First-principles data

crystal, system, functional, remark, core-level Zn 2p3/2 binding-energy shift (relative to the substrate's own line) [eV]
bare a-InGaZnO4, "surface Zn atom (bonded to 3 O, and to O of the adsorbate; 1.8 Å below the adsorbate-free surface's top heavy atom) beside intact adsorbed Mo(CO)6, 0.86 nm⁻² coverage", PBEsol ΔSCF on r²SCAN+rVV10 geometries, "its lab check passed, but had no case like this; one small patch, and a learned potential made the glass", 0.60